Simulation summary

According to DFT-PBEsol, BiNbTi5Zr (space group Amm2) has a transverse sound velocity vt of the polycrystalline aggregate of 2.341 km s⁻¹ and a Debye temperature (elastic) of 297.8 K. According to PET-MAD-S 1.6 (machine-learned potential), W7Ta (space group P-4m2) has a transverse sound velocity vt of the polycrystalline aggregate of 2.546 km s⁻¹ and a Debye temperature (elastic) of 332.3 K.